DFT results

Pt<sub>2</sub>Se<sub>3</sub>Te<sub>3</sub>Zr (P3m1, trigonal) by rev-vdW-DF2 -> enthalpy of formation -0.58 eV/atom
InS<sub>3</sub> (P1, triclinic) by r²SCAN+D3(BJ) -> directionally averaged hole effective mass (harmonic mean) 1.847 m0, highest Γ-point phonon frequency of the simulation cell 463.2 cm⁻¹
Pd3Cu (P4/mmm) by HISS -> calculated band gap 0.00 eV
HfRuTiSi2 (I-4m2) by DFT-PBEsol -> calculated density 8.217 g/cm3, mean nearest-neighbor separation 2.471 Å, a-axis lattice constant 3.815 Å, c-axis length 10.65 Å, mean distance d<sub>avg</sub> of the 4 nearest atoms from the Ti site 2.444 Å
GeO<sub>4</sub>V (I-4, tetragonal), [001] axis strained uniaxially by -3% by PET-OMat-S (machine-learned potential) (remark: without LO-TO splitting) -> ω<sub>max</sub>(Γ) 874 cm⁻¹
AgMg<sub>2</sub>Zr<sub>2</sub> (I4/mmm, tetragonal) by rev-vdW-DF2 -> density of states within about 0.2 eV of the Fermi energy 0.628 states/eV per atom
ordered Nb<sub>0.125</sub>Ta<sub>0.875</sub> (P4/mmm, tetragonal) by SOGGA -> calculated band gap 0.00 eV
MnP-type vanadium monosulfide, (001) in-plane biaxial strain of -0.5% by DFT (r2SCAN) -> density of states within about 0.2 eV of the Fermi energy 0.854 states/eV per atom, energy relative to the unstrained structure 0.543 meV atom⁻¹, mean biaxial stress (tension positive) -1.396 GPa